DFT results

At the DFT (r2SCAN) level, tetragonal BaCdIn3 [I-4m2, tetragonal] (+2% uniaxial strain along [100]) shows a volume of 29.7 Å³/atom.
According to hybrid DFT (HSE06), tetragonal BCoLaN [P4/nmm, tetragonal] has a calculated band gap of 0.00 eV.
At the DFT (r2SCAN) level, monoclinic KO [C2/m, monoclinic] shows a calculated smallest direct gap of 2.786 eV.
According to DFT (r2SCAN), hexagonal GeRuV [P-6m2, hexagonal] (remark: without LO-TO splitting) has a highest zone-center phonon of 292 cm-1.
According to DFT (r2SCAN), trigonal Hg3S5Se3Zn5 [P3m1, trigonal] (+2.4% biaxial strain in the (0001) plane, other dimensions held) has a mean distance to the nearest neighbour of 2.446 Å, a shortest distance from Se to its first shell of neighbours of 2.460 Å and a longest distance from Se to its first shell of neighbours of 2.662 Å.
According to hybrid DFT (HSE06), rhombohedral Pd3PtSc2 [R-3m, rhombohedral] has a volume of 17.2 Å³/atom.
According to DFT (LDA), La4Se3S3 [Pmc21] (remark: doubtful: it includes the strain energy of another functional's geometry) has an energy of mixing from La2S3 and La2Se3 in the Pnma structure of 13.58 meV/atom.
According to GW (G0W0@PBEsol), rhombohedral AlCd3O6Sc [R3m, rhombohedral] (at 8 GPa) has a calculated band gap of 1.87 eV.
According to DFT (PBEsol), sphalerite-type CdTe (+2% biaxial strain in the (111) plane, other dimensions held) has an energy relative to the unstrained cell of 7.300 meV/atom and a mean in-plane stress, positive in tension of 1.748 GPa.
At the B1WC level, monoclinic CdMg2Te4Zn [Pm, monoclinic] (+2.4% biaxial strain in the (001) plane, other dimensions held) shows a calculated smallest direct gap of 2.121 eV.
At the hybrid DFT (HSE06) level, hexagonal AuI2K [P63/mmc, hexagonal] shows a calculated band gap of 4.11 eV.
According to DFT (r2SCAN), gamma′-Co3Ti (+0.75% biaxial strain in the (001) plane) (remark: doubtful) has a density of 8.071 g/cm³, a mean distance to the nearest neighbour of 2.529 Å, a shortest distance from Ti to its first shell of neighbours of 2.529 Å, a longest distance from Ti to its first shell of neighbours of 2.555 Å and a strain normal to the (001) plane of -1.258 %.
At the DFT (PBEsol) level, cubic AgAuMgZr [F-43m, cubic] shows an elastic constant C44 of 60.44 GPa, a Drude plasma energy (mean over directions) of 4.051 eV, a resistivity times mean free path, ρλ (mean over directions) of 16.37 10⁻¹⁶ Ω m², a Poisson's ratio (Hill average) of 0.352, a longitudinal speed of sound in a polycrystal of 4.215 km/s and a transverse speed of sound in a polycrystal of 2.015 km/s.
According to DFT (r2SCAN), orthorhombic InLaO3 [Pnma, orthorhombic] (-2.25% uniaxial strain along [100]) (remark: without LO-TO splitting) has a highest zone-center phonon of 625 cm-1.
At the r2SCAN+D3(BJ)-ATM level, orthorhombic InPdTi [Cmcm, orthorhombic] shows a formation energy of -0.50 eV/atom.
At the DFT (PBEsol) level, orthorhombic RhTa [Cmcm, orthorhombic] (remark: without LO-TO splitting) shows a highest zone-center phonon of 227 cm-1.
According to DFT (PBEsol), tetragonal AuBa2La [P4/mmm, tetragonal] has a density of states within about 0.2 eV of the Fermi level of 1.409 states/eV per atom, a mean Fermi velocity of 3.035 10⁵ m/s, a shear modulus (Hill average) of 11.80 GPa, a Young's modulus (Hill average) of 29.99 GPa, an elastic constant C11 of 41.59 GPa and an elastic constant C12 of 15.19 GPa.
According to DFT (r2SCAN), cubic K2PRb [Fm-3m, cubic] has a lattice constant a of 7.991 Å, a density of 2.534 g/cm³ and a mean distance to the nearest neighbour of 3.460 Å.
According to DFT (PBEsol), tetragonal InPdTiZr [P4mm, tetragonal] has a resistivity at 300 K of 36.7 μΩ cm.
According to rVV10, trigonal S2Se4Zr3 [P-3m1, trigonal] (-1% biaxial strain in the (0001) plane) has an energy relative to the unstrained cell of 2.226 meV/atom and a mean in-plane stress, positive in tension of -1.393 GPa.
According to PET-OMat-S (machine-learned potential), rhombohedral CdHg3Se5Zn [R3m, rhombohedral] (remark: without LO-TO splitting) has a highest zone-center phonon of 202 cm-1.
At the DFT (PBEsol) level, rhombohedral Al3As4In2Sb [R3m, rhombohedral] shows an elastic constant C33 of 117.6 GPa, an elastic constant C44 of 27.05 GPa, a Poisson's ratio (Hill average) of 0.281, a Vickers hardness (empirical estimate) of 4.708 GPa, a longitudinal speed of sound in a polycrystal of 4.688 km/s and a transverse speed of sound in a polycrystal of 2.588 km/s.
According to hybrid DFT (HSE06), orthorhombic CGeSi [Imm2, orthorhombic] (remark: doubtful) has a calculated band gap of 0.35 eV.
According to DFT (PBEsol), monoclinic GePtS3Se [C2/m, monoclinic] has a volume of 20.3 Å³/atom.
At the r2SCAN-L level, orthorhombic Ba2S4Sn [Ama2, orthorhombic] shows an electron effective mass of 0.60 m_e.
According to rVV10, Pb2CdSn3S6 [C2/m] has a calculated band gap of 0.32 eV.
At the HISS level, NaCl-type CCr shows a calculated band gap of 0.00 eV.
At the DFT (r2SCAN) level, D03 Fe3Ga [Fm-3m] (remark: without LO-TO splitting) shows a highest zone-center phonon of 289 cm-1.
At the DFT (PBEsol) level, 4H-SZn shows a calculated smallest direct gap of 2.121 eV. In experiments on it, the band gap is 3.85 eV (4H).
At the SevenNet-l3i5 (machine-learned potential) level, Ge2Sn4Se5Te [P3m1] (-0.5% biaxial strain in the (11-20) plane) shows an energy relative to the unstrained cell of 0.263 meV/atom and a mean in-plane stress, positive in tension of -0.305 GPa.
At the SevenNet-l3i5 (machine-learned potential) level, tetragonal CuMoPt2 [P4/mmm, tetragonal] shows a lowest optical phonon at the zone centre (negative if imaginary) of 85.13 cm⁻¹.
According to PET-MAD-S 1.6 (machine-learned potential), tetragonal MgPRb [P4/nmm, tetragonal] has a formation energy of -0.79 eV/atom.